Computed values

CdCaBaSb2 (100) surface (space group Cmc21, no. 36), 9.4 Å thick layer
functional: r2SCAN meta-GGA
electron affinity: 2.78 eV

HgAg2SiSeTe3 (010) surface (space group Cm, no. 8), 4.4 Å thick layer
functional: HISS
electron affinity: 3.31 eV

CoCaNaH6 (110) surface (space group F-43m, no. 216), 4.9 Å thick layer
functional: HSE06 hybrid DFT
electron affinity: 1.51 eV

ordered AlP0.25As0.5Sb0.25 (100) surface (space group I-42m, no. 121), 14.4 Å thick layer
functional: SG4
electron affinity: 4.73 eV